First-principles data

Formula	Symmetry	Case	Method	Remark	Result
hexagonal GaN	-	gold interstitial defect (Au$_\text{i}$), charge 0, spin 1/2, about C1 symmetry, nucleus: Ga with 4 N at 1.93 to 1.96 Å, 3.46 Å from the atom with the most spin	PBEsol on HSE06 geometries	the isotropic part lacks core polarization	⁶⁹Ga isotropic hyperfine coupling 119 MHz; axial hyperfine coupling constant b of ⁶⁹Ga (with A∥ = a + 2b) 4.36 MHz
Ru(CH3NC(CH3)NCH2)(Me-amd) adsorbed on Ru(10-15)	-	Me-amd: N,N'-dimethylacetamidinate	rev-vdW-DF2	-	net charge of the adsorbed species by Bader analysis -0.66 e; ΔΦ (after minus before adsorption) at one adsorbate per 1.69 nm² -1.38 eV; highest adsorbate normal-mode frequency (harmonic approximation) 3062 1/cm
quartz-type GeO$_{2}$	-	hydrogen interstitial defect (H$_\text{i}$), charge +1, C1 symmetry, atom: the defect's H, with 1 O as neighbours	DFT (r2SCAN)	-	H···A distance (A = nearest acceptor faced by O–H, here O) 2 Å; D···A distance (O–H···O, nearest acceptor faced by the bond) 2.99 Å; angle at H between the donor O and the nearest acceptor (O) that the O-H group faces 178 deg
dissociative electron ionisation of isolated CuCl(PF$_{3}$) (products: CuCl, PF$_{3}$⁺, 2 e⁻)	-	-	CCSD(T)//ωB97X-D3(BJ)	not checked against measurements	0 K thermochemical threshold energy 13.08 eV
hexagonal La$_{2}$O$_{3}$	-	iron-for-lanthanum substitution (Fe$_\text{La}$), total magnetic moment 6 μB for q = +3 and 7 μB for q = +2, metastable configuration at q = +3	hybrid DFT (HSE06)	the same atoms are lower as another defect; may be a broken-symmetry spin state	ΔQ (+3/+2) 3.40 amu^½ Å; max. atomic displacement, +3/+2 0.14 Å
N-doped amorphous Ga-Zn-O (one N_O, Ga:Zn = 1:2)	-	n-type limit (E$_{F}$ at the CBM), chemical potentials set by ½N$_{2}$ and ½O$_{2}$, original first shell of the O site: Ga at 1.77 Å, Zn at 1.90 and 1.96 Å	DFT (r2SCAN)	a learned potential made the glass; not checked against measurements, and a related check on crystals missed; a single hole may be bound too weakly; one site in one model	formation energy of the defect in the 0 charge state 4.48 eV
Ge(111), with one Cl on each top Ge atom, after adsorbing 3.2 Cl per nm²	-	reaction 1/2 Cl2(g) → Cl(surface), 1.25 nm² cell	HSE06//r2SCAN+rVV10	r2SCAN+rVV10 missed its lab check on metals; a rebuilt layer, which a real surface needn't reach	cumulative average reaction energy up to this coverage, starting from zero -0.54 eV; coverage-averaged reaction energy, 1.6 nm⁻² → this coverage -0.79 eV
SiH$_{3}$SiH$_{2}$ adsorbate on CoSi$_{2}$(111) (Si termination) precovered with diisopropyl-diazabutadiene at 0.7 nm⁻²	-	1.49 nm² cell, iPr-dad: 1,4-diisopropyl-1,4-diazabutadiene	r2SCAN+rVV10//rev-vdW-DF2	the same calculation in rev-vdW-DF2 missed its lab check on clean surfaces; a bond is so stretched that an adsorbate may be little more than its pieces; the clean surface was searched harder than the layer; the clean surface's cell may differ in width	E$_{ads}$ − E$_{ads}$(clean surface), positive if weaker 0.52 eV
Co(CO)$_{4}$* + O* -> Co(CO)$_{3}$* + CO$_{2}$* on Co (0001)	-	-	r2SCAN+rVV10//rev-vdW-DF2	this method puts whole depositions too far uphill; a ligand is bound by another atom than usual; its magnetic state may differ from rev-vdW-DF2's	ΔE$_{rxn}$ (species adsorbed separately) 0.93 eV
Ti$_{2}$N	P4$_{2}$/mnm, #136	vacancy-assisted yttrium migration, substitutional on the Ti site, paired with V_Ti	optB86b-vdW on r2SCAN geometries	not checked against measurements; activation energies built on it missed their lab check	migration energy along [001] 2.33 eV; upper bound on the barrier to 3D long-range migration, E$_{m}$ 2.45 eV; peak energy of the highest impurity–vacancy exchange step, measured from the most strongly bound impurity–vacancy pair 0.94 eV
tetragonal (P42/nmc) Hf0.5Zr0.5O2 with K on 6.25% of the cation sites and compensating vacancies on 4.69% of the O sites	-	stress-free, one quasi-random Hf15Zr15K2O61 cell	hybrid DFT (HSE06)	not checked against measurements; the tetragonal cell is distorted, and is tetragonal only on average	mean high-frequency relative permittivity 4.41
one H atom captured in an O vacancy in a-InHfZnO_x (In:Hf:Zn = 3:1:2)	-	mean across sites, E$_{F}$ at CBM, reservoirs ½O$_{2}$ and ½H$_{2}$	DFT (r2SCAN)	a learned potential made the glass; not checked against measurements; some of its traps are shallow in r2SCAN, and may ionise in a larger cell; at some sites another trap is over 1 eV lower	formation energy of the defect in the -1 charge state 4.74 eV
vacuum-separated ZrO$_{2}$ (001) slab containing 6 cation planes and constructed from the non-centrosymmetric orthorhombic structure (space group Pca2_1)	-	c as the polar axis, (1×2) cell, adsorbates: 2 OH⁻ (positive face) and 2 H⁺ (negative face), defects per 53 Å² cell: 1 Ca_Zr and 1 V_O, dopant site: outermost cation layer at the negative polar face	r2SCAN+rVV10	not checked against measurements; includes a lasting rearrangement of the host; sensitive to the arrangement of H; the k-mesh can miss a band edge	ionization potential E$_{vac}$ − E$_{VBM}$ at the positively polarized surface 6.56 eV; ionisation energy at the polarisation's negative face 6.54 eV; depth of the conduction band minimum below the vacuum level of the positive polar face 2.66 eV; electron affinity χ of the negatively poled surface 2.64 eV; calculated electronic band gap (counting any surface states) 3.90 eV
reaction Ir(cod)(Cp)* + O* → Ir(cyclo[CCHCHCHCH])(cod)* + OH* on Ir(111) precovered with 7.4 O per nm²	-	1.61 nm² cell, cod: 1,5-cyclooctadiene	rev-vdW-DF2	a lower path, on which other bonds change too, may exist	breaking C-H bond distance at the TS 1.34 Å; hydrogen-oxygen distance in the activated complex (bond being formed) 1.44 Å; magnitude of the imaginary frequency at the transition state in the rigid-slab approximation 929 1/cm; transition-state net Bader charge of the adsorbate -0.18 e; ZPE correction to the forward barrier -0.13 eV
wurtzite AlN with 12.5% Zn and 4.17% W on the cation sublattice	-	stress-free, single Al$_{40}$Zn$_{6}$W$_{2}$N$_{48}$ special quasirandom structure, collective polarization reversal through the hexagonal-BN-like intermediate	DFT-PBEsol	not checked against measurements	ferroelectric switching energy barrier 158.8 meV per formula unit; total energy change on polarization reversal with the dopant configuration frozen 3.4 meV per formula unit; switched charge density along c divided by two (P$_{s}$) 130.3 μC/cm2
bare Si(100), with buckled dimers (p(2×2))	-	C atom (in C5H5; bonded to H and 2 C; C-C 1.42 Å) of the adsorbed product of the step MgCp2 → Mg(C5H5)* + C5H5*, coverage 0.85 per nm²	PBEsol ΔSCF on r2SCAN+rVV10 geometries	not checked against measurements; the product may have lower forms; less sure, as electrons probably drifted into a level that the hole pulls down	C 1s CLS (zero at C attached to H, 2 C and Mg in gas-phase Mg(Cp)2) -0.76 eV